First-principles data

We ran r²SCAN+D3(BJ) on Sr2CuInO3S [P4/nmm] (remark: doubtful: it includes the strain energy of another functional's geometry) and found that its formation energy is -2.13 eV/atom.
When monoclinic LaY3Te4F4 [P2/m, no. 10] is calculated with HSE, the formation energy is -2.75 eV/atom.
We ran GGA-PBEsol on tetragonal Ba2La2InGa3Al4 [I4mm, no. 107] and found that its formation energy is -0.40 eV/atom.
When orthorhombic Ga2AlP2Bi [Imm2, no. 44] is calculated with r²SCAN, the formation energy is -0.31 eV/atom.
We ran HSE on tetragonal ScMo2Al4 [I4/mmm, no. 139] and found that its formation energy is -0.42 eV/atom.
When V2GaC [R3m] is calculated with HSE (remark: doubtful: it includes the strain energy of another functional's geometry), the formation energy is -0.62 eV/atom.
We ran PBEsol+D3 on monoclinic NaC2Se2 [C2/m, no. 12] and found that its formation energy is 0.19 eV/atom.
When monoclinic PdPt3Ag [C2/c, no. 15] is calculated with GGA-PBEsol, the formation energy is 0.02 eV/atom.